Computed values

Compound & Space group & System & Functional & Remark & Result \\
\hline
amorphous InGaZnO4 (cooled at 3 K/ps) & - & In atom (bonded to 5 O; 3.04 Å from the defect) at interstitial H (charge +1; as a hydroxyl; nearest metals Ga at 2.3 Å, Ga at 2.6 Å, In at 2.8 Å, Zn at 2.9 Å and In at 3.0 Å) & LAK on r2SCAN geometries & such values missed their lab check, which had only other elements; a learned potential made the glass; includes a lasting rearrangement of the glass & quadrupole coupling C_Q of ¹¹⁵In 142 MHz \\
reaction O$_2$* → 2 O* on Ru(10$\bar{1}$5) precovered with 1.2 dmbd per nm² & - & 1.69 nm² cell, dmbd: 2,3-dimethylbutadiene & r2SCAN+rVV10//rev-vdW-DF2 & the same calculation in rev-vdW-DF2 missed its lab check on clean surfaces' barriers; an adsorbed state may be short-lived; it may split as it lands & activation barrier from the adsorbed reactant 0.04 eV \\
Ni(cyclo[CCHCHCHCH]) adsorbed on Si-terminated NiSi2(111) precovered with 15.6 Ni per nm² & - & 1.15 nm² cell & rev-vdW-DF2 & - & shortest bond from adsorbate Ni to surface Ni 2.38 Å; shortest bond from adsorbate Ni to surface Si 2.52 Å; shortest bond from adsorbate C to surface Ni 1.91 Å; longest C-C bond length within the adsorbate 1.46 Å; Ni-C bond length within the adsorbate 2.09 Å \\
nitrided SiO$_2$ on the 4H-SiC{0001} faces & - & Si atom (bonded to 3 O at 1.64 to 1.65 Å and 1 Si at 2.48 Å; 1.4 Å from the defect's centre; 5.4 Å into the amorphous SiO2 from the interface at the C face (000-1) of 4H-SiC) at an O vacancy (charge 0; 4.3 Å into the amorphous SiO2 from the interface at the C face (000-1) of 4H-SiC) in a stack & HSE06 ΔSCF & atoms' shifts narrowly missed their lab check; one small model of the interface; the frozen core made Si's shifts 12% too large in test molecules; includes this model's interface dipole & core-level Si 2p binding-energy shift (relative to the mean line inside the 4H-SiC without the defect) 2.07 eV \\
a Ga vacancy near the interface of pseudomorphic Al0.25Ga0.75N on GaN(0001) & - & 1.6 Å into the GaN from interface 2, the N face, (000-1), of GaN against Al0.25Ga0.75N, at a site bonded to 4 N & TASK & one site in one model; shallow levels aren't counted; the defect moves or rebonds away from this site & stable charge with the Fermi level at the VBM of GaN 3 e; stable charge with the Fermi level at the CBM of GaN -3 e \\
2H-WSe$_2$ & P6$_3$/mmc & nitrogen–nitrogen complex (NSe–NSe), 2H polytype, at the measured lattice, charge 0, Cs symmetry, local vibrational mode: the highest of 8, shared by the defect's N and N & RPBE & - & harmonic wavenumber 591 cm-1 \\
cleavage of hydrogen from surface-bound CH$_3$CH, with CH$_2$CH and H both staying adsorbed, on Ni$_2$Al$_3$(10$\bar{1}$1) terminated by aluminum & - & - & harmonic transition-state theory on rev-vdW-DF2 & this method missed its lab check on barriers & log10 of the forward rate constant in s⁻¹ (200 °C) 2.9; log10 of the forward rate constant in s⁻¹ (300 °C) 4.7; log10 of the forward rate constant in s⁻¹ (400 °C) 5.9; log10 of the backward rate constant in s⁻¹ (300 °C, per site at unit coverages) 5.1 \\
reaction Ir(C2H4)2(acac)* → Ir(C2H4)2* + acac* on Ir(211) precovered with 4.4 Al per nm² & - & 1.82 nm² cell, acac: acetylacetonate & harmonic transition-state theory on rev-vdW-DF2 & this method missed its lab check on clean surfaces' barriers; an adsorbed state may be short-lived; the barrier may be far too high, as the path may not begin at the reactant's lowest pose; no saddle was found on the path; may be too fast, as any rise to the separated fragments isn't counted & log10 of the forward rate constant in s⁻¹ (200 °C) 10.1; log10 of the forward rate constant in s⁻¹ (300 °C) 11.1; log10 of the forward rate constant in s⁻¹ (400 °C) 11.8 \\
Hf adatom on a free-standing 1H-MoTe$_2$ monolayer with a V_Te2 column vacancy (top and bottom Te of the same column missing) & - & - & RPBE on r2SCAN+rVV10 geometries & the same calculation in r2SCAN+rVV10 missed its lab check; at its deepest site the atom has taken the place of one Mo, which it pushed off & binding energy (at its deepest site, against the free atom, positive if bound) 5.19 eV; energy relative to an adatom on the pristine sheet (at its deepest site) -3.89 eV \\
α-cristobalite SiO2(101) with 4.9 single silanols per nm² & - & reaction Mg-O-H* + Ti(OMe)4 → Mg-O-Ti(OMe)3* + MeOH (next cycle's ligand exchange; following O-H* + MgCp2 → O-Mg(C5H5)* + CpH and then O-Mg(C5H5)* + H2O → O-Mg(OH)* + CpH; the grafted Mg is bonded to two O and one OH of the surface), 1.63 nm² cell & rev-vdW-DF2//r2SCAN+rVV10 & r2SCAN+rVV10 missed its lab check on barriers; the starting surface has a lower form & activation barrier (from the adsorbed state) 0.75 eV; transition-state energy (relative to the separated reactants) -1.12 eV; reverse barrier (from the adsorbed products) 0.42 eV; overall barrier (largest rise from any state to a later one, desorption included) 1.13 eV \\
rock salt ZnO with Li on 16.7% of the cation sites and Ga on 16.7% of the cation sites & - & stress-free, one quasi-random Zn32Li8Ga8O48 cell & HSE06 on r2SCAN+rVV10 geometries & the same calculation in r2SCAN+rVV10 missed its lab check & energy relative to the wurtzite phase 142.7 meV per formula unit \\
clean amorphous HfO$_2$ after replacing O with 2 Cl at 7.5 nm⁻² & - & recoil ejection of HfCl4 from the surface, kick along the outward normal to the group HfCl4 as a whole with ligands that it shared with its neighbours, which has 2 Hf-Cl and 1 Cl-Hf bonds to the surface and whose Hf lies 1.39 Å below the highest atom, 1.19 nm² cell at 0 K, one trajectory after a recoil of 5.693 eV & r2SCAN molecular dynamics & a learned potential made the glass & largest displacement in the slab (as the HfCl4 comes clear) 5.73 Å \\
vacuum-separated HfO$_2$ (001) slab containing 6 cation layers and constructed from the monoclinic structure (space group P21/c) & - & 2×1 cell, bare, doped with 1 Ca for Hf and 1 O vacancy per 53 Å² cell, dopants in the second cation layer & r2SCAN+rVV10 & not checked against measurements; includes a lasting rearrangement of the host; includes a move of the O vacancy to the surface & mean effective coordination number of Ca 5.7; mean bond length of Ca 2.339 Å; mean Bader charge of Ca 1.60 e; shortest distance from Ca to O vacancy 3.57 Å; mean change in the bond vectors far from the dopants 0.09 Å \\
Si2N2O & Cmc21 & B on Si's site next to B on Si's site, charge -1, spin 1/2, about C1 symmetry, nucleus: O with 1 B at 1.47 Å and 1 Si at 1.61 Å, 2.51 Å from the atom with the most spin & r2SCAN on HSE06 geometries & - & quadrupole coupling eQVzz/h of ¹⁷O -6.46 MHz; net spin on the atom (in its Voronoi cell) 0.031 electrons \\
Be at the coincidence interface of Cu(111) with Ru(0001) & - & one solute atom per 0.72 nm², matched at 13:12 surface cells, rotated by 16.1°, Ru strained by -2.7% and -2.7% & RPBE & the same calculation in r2SCAN missed its lab check; an idealized interface, with no sites tried inside the Ru; the conductor would break within itself first & Rice-Wang change in the work of separation per solute atom (negative if embrittling) (solute on the Ru fracture surface) 0.53 eV \\
clean (110) facet of RuAl & - & ordered monolayer of the amine C8H19N (R-NH2 → RNH2*, R = octyl), 3.99 molecules per nm², 1 per cell & BEEF-vdW on rev-vdW-DF2 geometries & this kind of calculation missed its lab check; r2SCAN+rVV10's magnetism here may be an artefact; such changes were mostly too negative & change in work function on coating -2.57 eV \\
splitting of Si(CH$_3$)(OH)$_2$–OSiH$_3$ (a cluster mimicking low-k organosilica) at the Si–O bond by OH⁻ under aqueous conditions & - & 6 further explicit waters, etchant at 1 mol/L, associative path & B3LYP-D4/C-PCM & this method missed its lab check & Gibbs energy rise at 25 °C (between the two points that set ωB97M-V's barrier) 76.3 kJ/mol \\
amorphous In-Zn oxide (In:Zn = 2:1) & - & O atom (bonded to 3 In and 1 Zn; to 2 In and 1 Zn without the defect; 2.91 Å from the defect) at an O vacancy holding two H (charge 0; as two H on metals; the missing O was bonded to 4 In; nearest metals In at 1.7 Å, In at 2.4 Å, In at 2.4 Å, In at 2.8 Å and Zn at 3.7 Å) & LAK on r2SCAN geometries & such values missed their lab check; a learned potential made the glass; includes a lasting rearrangement of the glass & quadrupole coupling C_Q of ¹⁷O -2.09 MHz \\
Si$_{0.5}$Ge$_{0.5}$(100)(2×1) with one Cl per dimer atom & - & etch step H(g) → H (on the site's own Ge), with the surface's Ge-Si and Ge-Cl parted, and Si-Cl formed (the first reaction of H• near the Ge-Si back bond of (*Si)GeCl3; once the site has reacted with 2 Cl2), at a site where one Ge atom starts bonded to Cl at 2.17, Cl at 2.17, Cl at 2.17, Si at 2.52 Å, 1.22 nm² cell & r2SCAN+rVV10 & includes the strain of a crowded layer; one random arrangement of the alloy & zero-point correction to the activation barrier (from the adsorbed state) 0.02 eV; zero-point correction to the transition-state energy (relative to the separated reactants) 0.05 eV; zero-point correction to the adsorption energy before reaction 0.03 eV \\
reconstructed, unterminated β-Si$_3$N$_4$(0001) slab & - & one impact of a neutral 5 eV O atom, incident along the normal, on a line that passes 1.78 Å from N 0.8 Å below the top and 0.46 Å from Si 1.9 Å below the top, slab at 0 K & r2SCAN molecular dynamics & the total energy wasn't well conserved; one trajectory, not a mean & greatest recoil energy of any of the slab's Si atoms 2.39 eV; greatest recoil energy of any of the slab's N atoms 0.62 eV \\
monoclinic ZrO2 & P21/c & C on O's site next to Ti on Zr's site, charge +1, spin 1/2, on the O site with 3 Zr at a mean 2.09 Å, about C1 symmetry, nucleus: Zr with 7 O at 2.03 to 2.38 Å, 3.16 Å from the atom with the most spin & hybrid DFT (HSE06) & hardly checked against measurements for such a metal; this charge is never the stable one; the isotropic part is numerically unsure by about 3 MHz; the isotropic part lacks core polarization & isotropic ⁹¹Zr hyperfine coupling a -10.6 MHz \\
single Ni atom adsorbed on Rh(111) & - & - & r2SCAN+rVV10 & this method missed its lab check on metal adatoms; the slab's magnetism may be an artefact & adsorption energy from the free atom (negative if bound) -3.782 eV \\
amorphous In-Ga-Zn oxide (In:Ga:Zn = 3:1:2) & - & O atom (neighbours Zn at 1.97 Å (which has 4 O), In at 2.09 Å (6 O), In at 2.22 Å (4 O), In at 2.33 Å (6 O); 3.73 Å from the defect) at an O vacancy holding one H (charge -1; as H on metal; the missing O was bonded to 3 In and 1 Ga; nearest metals In at 2.0 Å, Ga at 2.1 Å, In at 2.2 Å, In at 2.2 Å and Zn at 3.3 Å) & DFT (r2SCAN) & not checked against measurements; a learned potential made the glass; it may ionize in a larger cell; metals trap two of the electrons, and in HSE06 such forms are almost never as stable as charge +1; without the cell's charged background, about 0.2 eV higher per unit of positive charge; with the core hole its sign may differ & initial-state O 1s binding-energy shift (relative to its element's mean in the defect-free film) -0.34 eV; initial-state O 1s binding-energy shift (relative to the same atom without the defect) -0.39 eV \\
amorphous mixed oxide of indium, gallium and zinc in the atomic proportions 2:1:3 & - & In atom (bonded to 4 O; to 5 O without the defect; 2.46 Å from the defect) at an O vacancy (charge 0; the missing O was bonded to 3 In and 1 Zn; nearest metals In at 1.7 Å, Zn at 1.9 Å, In at 2.5 Å, In at 2.6 Å and In at 3.2 Å) & LAK on r2SCAN geometries & such values missed their lab check, which had only other elements; a learned potential made the glass; includes a lasting rearrangement of the glass; the sign means little, as η is near 1 & quadrupole coupling C_Q of ¹¹⁵In 257 MHz \\